HSE06 gives Cs2SiH6 in Fm-3m a volume of 17.3 Å3/atom.
r²SCAN predicts that a substitutional Bi dopant (Bi_Ge) in diamond-cubic germanium (1/32 substitution) has a calculated HOMO-LUMO gap of 0.000 eV.
GFN1-xTB (tight binding) gives a neutral F interstitial (F_i) in TiMoS2Se2 in P3m1 (24-atom supercell) (remark: doubtful: it relaxed to a cell whose proportions differ from the given one's by over 8%) a density of states N(E) averaged over approximately EF ± 0.4 eV of 0.601 states/eV per atom.
B3LYP predicts that the neutral Ni vacancy (V_Ni) in nickel carbodiimide in Cmcm (32-atom supercell) has a calculated max. energy gap near EF of 1.414 eV, a calculated HOMO-LUMO gap of 0.000 eV and a maximum local spin moment of 1.577 μ_B.
BLYP gives a neutral Ti-on-Mg antisite defect (Ti_Mg) in MgTiCu4 in P4/mmm (24-atom cell, chemical potentials of the pure elements) (remark: doubtful: it includes the strain energy of another functional's geometry) a formation enthalpy of -0.16 eV.
AM05 predicts that Au3GaSn in P21/m has a density of states N(E) averaged over approximately EF ± 0.2 eV of 0.347 states/eV per atom.
PBEsol predicts that the (11-20) surface of W4Mo3 in R3m (11.1 Å film) has a vacuum work function of 4.72 eV.
r²SCAN predicts that PbSiC2 in Amm2 has a density ρ of 6.532 g cm⁻³, a mean nearest-neighbour (NN) spacing of 1.831 Å and an average distance from C to its 4 nearest neighbors of 2.002 Å.
PET-OMat-S (machine-learned potential) predicts that the CaRhBi(100) surface in Pnma (slab thickness = 14.6 Å) has a surface energy of 0.61 J m⁻².
PET-OMat-S+D3(BJ) (machine-learned potential) predicts that a Bi atom occupying a Sn lattice site (Bi_Sn) in HfSnS4 in C2/m (1/6 substitution) has a ΔE_sub of 0.96 eV.
PET-OMat-S (machine-learned potential) gives Rb2HgGeSe4 in I-4 (remark: doubtful: the cell is unstable against strain in DFT) a single-crystal elastic constant C11 of 35.33 GPa, a single-crystal elastic constant C12 of 22.62 GPa, a single-crystal elastic constant C13 of 14.55 GPa, a single-crystal elastic constant C33 of 18.58 GPa and a single-crystal elastic constant C44 of 8.06 GPa.
PBEsol predicts that the neutral Zr vacancy (V_Zr) (site 1 of 2) in Zr4TiZn in Cmmm (36-atom cell, chemical potentials of the pure elements) has a formation enthalpy of 2.16 eV.
rev-vdW-DF2 predicts that SrHf3As4 in P63/mmc has a density of states N(E) averaged over approximately EF ± 0.4 eV of 0.350 states/eV per atom.
HSE06 gives the (010) surface of Ag2ClBr in Fmm2 (17.7 Å film) a mean nearest-neighbour (NN) spacing of 2.606 Å, a film thickness (nucleus to nucleus) of 16.84 Å and a minimum distance between any two atoms of 2.552 Å.
HSE06 gives the neutral Be vacancy (V_Be) in BeCdSn2As4 in I-42m (32-atom supercell) a calculated max. energy gap near EF of 0.266 eV and a calculated HOMO-LUMO gap of 0.000 eV.
PBEsol gives a neutral Co vacancy in IrCoCu2Al6 in P3m1 (40-atom cell) a density of states N(E) averaged over approximately EF ± 0.4 eV of 0.274 states/eV per atom.
PBEsol gives an O atom occupying a H lattice site (O_H) in a sheet of LuHCl (1/8 substitution) (remark: doubtful: the moment doesn't fit the electron count, so bands are partly filled on this k-mesh) a net spin magnetic moment per cell of 0.555 μ_B and a maximum local spin moment of 0.028 μ_B.
EAM (force field) predicts that ordered TaW0.5Mo0.5 in P4mm has a bulk modulus B of 232 GPa.
PET-OMat-S (machine-learned potential) gives Cu2Sn2As2PSb in P1 a volume of 25.1 Å3/atom.
HSE06 gives Ni substituting for Zn in ZnIn7 in Fm-3m (1 in 4) (remark: doubtful) a ΔE_sub of 0.48 eV.
r²SCAN predicts that a Ru atom occupying an In lattice site (Ru_In) in indium monotelluride-II (1/16 substitution) has a cell length a of 6.192 Å, a ⟨dNN⟩ (dopant site, 6-fold coordination) of 2.733 Å and a relative change in mean atomic volume of -1.704 %.
r²SCAN gives SrNiCuZn in R3m a density of states N(E) averaged over approximately EF ± 0.4 eV of 0.475 states/eV per atom.
r2SCAN+SOC gives the (010) surface of Pd5Au in C2/m (16.6 Å film) a vacuum work function of 4.75 eV.
PBEsol+DMFT gives FeCo2SiGe in Pmma a largest paramagnetic-state d-shell local moment at long times of 1.807 μ_B and a maximum instantaneous local moment of a d shell of 2.289 μ_B.
MS1 predicts that the Mg2Sc2Pt3(10-11) surface in R-3m (slab thickness = 11.6 Å) has a vacuum work function of 2.93 eV.
SevenNet-l3i5 (machine-learned potential) predicts that a neutral As vacancy in Cs2K2HgAs2 in R-3m (28-atom cell, from the pure elements) has a formation enthalpy of 1.05 eV.
TM predicts that La2IrPt3Si4 in P-4m2 has a density of states N(E) averaged over approximately EF ± 0.4 eV of 0.489 states/eV per atom.
HSE06 gives the La2CuSi2(010) surface in C2/m (slab thickness = 8.4 Å) a calculated band gap of 0.00 eV.
PBEsol predicts that the (10-11) surface of Ti2Cr2C3 in R-3m (5.1 Å film) has a surface energy of 3.22 J m⁻².
BEEF-vdW gives the RaCd2P2(11-20) surface in P-3m1 (slab thickness = 6.6 Å) (remark: doubtful: it includes the strain energy of another functional's geometry) a surface energy of 0.59 J m⁻².
PBEsol predicts that the neutral Ru vacancy (V_Ru) in ScRu2P2 in I4/mmm (25-atom cell, chemical potentials of the pure elements) has a formation enthalpy of 1.66 eV.
HSE06 gives the LaPdAuGe2(100) surface in P4/nmm (slab thickness = 4.4 Å) a calculated band gap of 0.00 eV.